DFT results

HgIn4Se3 (Pmn2_1) was studied in r²SCAN+rVV10 (remark: elastically unstable), where its D_calc equals 5.78 g cm⁻³. Within r²SCAN, VRu6Si5 (Cmmm) is found to have a D_calc of 8.82 g cm⁻³. Within r²SCAN+rVV10, SrLaAuTe2S (Cmcm) is found to have a D_calc of 6.82 g cm⁻³. Within r²SCAN+rVV10, Ta3Te2Se4 (P-6m2) is found to have a D_calc of 8.33 g cm⁻³. Ca2Sc4Bi3O2 (I4/mmm) was studied in r²SCAN, where its D_calc equals 6.24 g cm⁻³. GeB2S4 (Cccm) was studied in r²SCAN, where its D_calc equals 3.10 g cm⁻³. Within r²SCAN, LaNi2SnSb (P4/nmm) is found to have a D_calc of 8.21 g cm⁻³. Within r²SCAN, MgAg2Ga3 (Cmmm) (remark: elastically unstable) is found to have a D_calc of 7.02 g cm⁻³. Within r²SCAN, Sc2Co3Cu4 (Fmmm) is found to have a D_calc of 7.24 g cm⁻³. Within r²SCAN, CuPO3 (R-3) is found to have a D_calc of 3.08 g cm⁻³. Measurements on Ge5As2Te8 (P-3m1) find a density of 6.31 g/cm³ (trigonal, X-ray density). Ge5As2Te8 (P-3m1) was studied in r²SCAN+rVV10, where its D_calc equals 6.33 g cm⁻³. Ca2Pt4GaSn3 (P-4m2) was studied in r²SCAN, where its D_calc equals 9.97 g cm⁻³. Sn3IrS8 (R-3m) was studied in r²SCAN+rVV10, where its D_calc equals 5.14 g cm⁻³. Within r²SCAN, Ba2HfTaS6 (R-3m) is found to have a D_calc of 5.65 g cm⁻³. Sr2MnNbO6 (I4/m) was studied in r²SCAN+U, where its D_calc equals 5.56 g cm⁻³. Within r²SCAN, PuReB4 (Pbam) is found to have a D_calc of 12.6 g cm⁻³. SnWF5 (C2/c) was studied in r²SCAN+U, where its D_calc equals 6.23 g cm⁻³. Within r²SCAN+rVV10, Sr3AsN (Imma) is found to have a D_calc of 4.50 g cm⁻³. Within r²SCAN+U, Ti5Nb2O14 (Cmmm) is found to have a D_calc of 4.69 g cm⁻³. Within r²SCAN, CaRhF5 (C2/c) is found to have a D_calc of 3.82 g cm⁻³. Within r²SCAN, Ca2Te2O7 (Cm) (remark: elastically unstable) is found to have a D_calc of 4.66 g cm⁻³. Within r²SCAN, Y2Ir4InSn3 (P-4m2) is found to have a D_calc of 11.2 g cm⁻³. Within r²SCAN, In5Ga6Sn (C2/m) is found to have a D_calc of 6.88 g cm⁻³. Within r²SCAN, Sc8Co2Sn (C2/m) (remark: elastically unstable) is found to have a D_calc of 4.19 g cm⁻³.